| Crystal | Case | Method | Remark | C_Q(¹⁷O) [MHz] |
|---|---|---|---|---|
| InGaZnO4 (amorphous) | O atom (bonded to 3 Ga and 1 Zn; 3.28 Å from the defect) at an O vacancy holding one H (charge +1; as H on metal; the missing O was bonded to 2 In and 1 Zn; nearest metals In at 2.1 Å, In at 2.1 Å, Zn at 2.3 Å, Ga at 2.9 Å and Zn at 3.1 Å) | LAK on r2SCAN geometries | such values missed their lab check; a learned potential made the glass; the structure isn't a minimum in HSE06 | 3.94 |